DFT results

We ran optB88-vdW//r²SCAN+rVV10 on tetrakis(dimethylamido)hafnium adsorbed on a full inhibitor layer of acetylacetone (enol) (bound by Hacac → C5H7O2* + ½ H2; 2.7 per nm²) on clean W(110) surface (slab cell with a surface area of 1.48 nm²) (remark: not checked against measurements) and found that its molecular adsorption energy (negative if bound) is -0.93 eV.
We ran LAK on r²SCAN geometries on a Ga atom (bonded to 4 O at 1.81 to 1.89 Å) (the highest in coupling of 4 such) in underdense amorphous InGaZnO₄ of density 4.75 g/cm³ (sample 8, generated by quenching, no defect introduced) (remark: such values missed their lab check; a learned potential made the glass) and found that its quadrupole coupling C_Q of ⁷¹Ga is 19.8 MHz.